At the the study of a defect in DD-RSH-CAM (with r2SCAN's lattice and size correction) level, the point defect v_S in Y2ZnS4 (yttrium zinc sulfide) (Pnma) shows a min(ET − EV, EC − ET) for the deepest defect level in DD-RSH-CAM of 1.42 eV and an anion-vacancy donor transition level below EC calculated with DD-RSH-CAM of 1.42 eV.